Computed values

formula	symmetry	functional	fractional change in magnetic moment per fractional change in volume	hydrostatic bulk modulus [GPa]
Rh5VNb4	#123	r²SCAN	2.52	235